DFT results

intermetallic BaCa6 (R-3) | HSEsol | calculated band-gap energy 0.0 eV